Computed values

1. CuAu-ordered InGaP2 (P-4m2), (112) surface, ending in P over InGa: r2SCAN meta-GGA surface energy per unit area 0.8 J m-2
2. orthorhombic CoSe2 (Pnnm), (120) surface, ending in half a plane of Co over 2 Se: r2SCAN meta-GGA surface energy per unit area 0.5 J m-2
3. F6 Ni1 Sr1 (R-3m, No. 166), (01-12) surface plane, terminated by F over 2 F: r2SCAN+U surface energy per unit area 0.6 J m-2
4. P2 S6 Zr1 (P42/m, No. 84), (201) surface plane, terminated by S over S: r2SCAN meta-GGA surface energy per unit area 0.3 J m-2
5. NaVSe2 (R-3m), (01-12) surface, ending in Se over NaV: r2SCAN meta-GGA surface energy per unit area 0.6 J m-2
6. trirutile Li2TiF6, (001) surface plane, terminated by LiF2 over TiF2: r2SCAN meta-GGA surface energy per unit area 0.3 J m-2
7. Pt1 Si1 Ti1 (Pnma, No. 62), (001) surface plane, terminated by Ti over Si: r2SCAN meta-GGA surface energy per unit area 2.5 J m-2
8. Ni2AlO4 (Fd-3m), (110) surface, ending in half a plane of NiO2 over NiAlO2: r2SCAN meta-GGA surface energy per unit area 1.8 J m-2
9. Bi2 Sc3 Te1 (C2/m, No. 12), (010) surface plane, terminated by Sc2BiTe over Sc2Bi2: r2SCAN+rVV10 surface energy per unit area 1.0 J m-2
10. Ba1 F1 Ga1 O4 Sr2 (I4/mcm, No. 140), (112) surface plane, terminated by a half-occupied layer of Ba2Sr2O2 over 2 O: r2SCAN meta-GGA surface energy per unit area 1.0 J m-2
11. Al6 Fe5 Mn1 (Cmmm, No. 65), (132) surface plane, terminated by Al6 Fe5 Mn1 over Al6 Fe5 Mn1: r2SCAN meta-GGA surface energy per unit area 1.7 J m-2
12. La11V4O26 (P-1), (11-2) surface, ending in O (out of 6 O) over 5 O (out of 6 O) and 2 O: r2SCAN meta-GGA surface energy per unit area 0.7 J m-2
13. Ho2Zn(SO4)2(TeO3)2 (P-1), (001) surface, ending in half a plane of Zn over O: r2SCAN meta-GGA surface energy per unit area 0.6 J m-2
14. Rh1 S1 Sb1 (P213, No. 198), (110) surface plane, terminated by S over Rh: r2SCAN meta-GGA surface energy per unit area 1.4 J m-2
15. Fe4 O5 (Cmcm, No. 63), (130) surface plane, terminated by a half-occupied layer of FeO over FeO, O, Fe, O, FeO and FeO: r2SCAN+U surface energy per unit area 0.9 J m-2
16. fcc Sr, (110) surface plane, terminated by Sr over Sr: r2SCAN meta-GGA surface energy per unit area 0.4 J m-2
17. Sc2Se2S (C2/m), (10-1) surface, ending in Sc2Se2S over Sc2Se2S: r2SCAN meta-GGA surface energy per unit area 0.5 J m-2
18. Co1 Ru1 (Pmma, No. 51), (101) surface plane, terminated by Co over Ru: r2SCAN meta-GGA surface energy per unit area 2.7 J m-2
19. Pt1 Se2 (R-3m, No. 166), (0001) surface plane, terminated by Se over Pt: r2SCAN+rVV10 surface energy per unit area 0.2 J m-2
20. Mo1 O8 Sc2 Zr1 (Cmmm, No. 65), (010) surface plane, terminated by 2 O over Sc2ZrMoO4: r2SCAN meta-GGA surface energy per unit area 0.5 J m-2
21. rock-salt LaAs (Fm-3m), (100) surface, ending in LaAs over LaAs: r2SCAN+rVV10 surface energy per unit area 0.8 J m-2
22. Fe1 Ge2 (C2/m, No. 12), (20-1) surface plane, terminated by Ge over Ge and Fe: r2SCAN meta-GGA surface energy per unit area 0.9 J m-2
23. alpha-Zn2V2O7, (11-1) surface plane, terminated by O over O and ZnO: r2SCAN meta-GGA surface energy per unit area 0.6 J m-2
24. B1 Mn2 O4 (P21/c, No. 14), (12-1) surface plane, terminated by O over O, O and 2 O: r2SCAN+U surface energy per unit area 0.6 J m-2